Simulation summary

| Crystal | Case | Theory | out-of-plane dipole moment change per cell from the starting surface to the transition state (outward positive) [e Å] | q_Hirshfeld(reacting O) at the TS [e] | q_Hirshfeld(reacting H) at the TS [e] | q_Hirshfeld(reacting Si) at the TS [e] | q_Hirshfeld(reacting N) at the TS [e] | Outward dipole of the supercell after the reaction and removal of any gaseous by-product, minus that of the pre-reaction surface [e Å] |
|---|---|---|---|---|---|---|---|---|
| Si(100)-(2×1) fully terminated by H–Si–Si–OH dimers, all oriented the same way along the row | reaction O-H* + SiH3(NiPr2) → O-SiH3* + HNiPr2 (first ligand exchange), slab area 1.18 nm² per cell | r2SCAN+rVV10 | 0.80 | -0.36 | 0.09 | 0.34 | -0.07 | -0.03 |